DFT-r2SCAN run on tin contact on Ga2AsP(110) finished: interface energy E_int = 0.60 J/m^2
DFT-r2SCAN run on interface between Ti3Pt and a-SiO2 (remark: a learned potential made the glass) finished: effective gate work function φ_m,eff = 3.664 eV, work function of the separated electrode = 3.513 eV
DFT-r2SCAN run on diplatinum silicide contact on aluminum arsenide (001) finished: interface energy E_int = 0.35 J/m^2
r2SCAN+rVV10 with HSE06 band edges run on thallium(10-11) (P63/mmc) contact on hafnium oxide (11-1) (P21/c) (remark: this method failed a lab check: a barrier's change between two metals on one substrate) finished: n-type Schottky barrier = 1.58 eV, p-type Schottky barrier = 4.08 eV
DFT-r2SCAN run on dihafnium silicide contact on silicon(111), with Sr segregated at the interface finished: interface energy E_int = 0.84 J/m^2
r2SCAN with HSE06 band edges run on CuGa2 contact on Ga2AsSb(110) (remark: this method failed its lab check) finished: n-type Schottky barrier = 0.27 eV, p-type Schottky barrier = 0.14 eV
r2SCAN with HSE06 band edges run on interface between Sn3W and a-ZrO2 (remark: a learned potential made the glass; doubtful) finished: p-type Schottky barrier = 3.636 eV
r2SCAN+rVV10 with HSE06 band edges run on Pt(111) on ZrO2(−111) (baddeleyite structure) finished: n-type Schottky barrier = 2.26 eV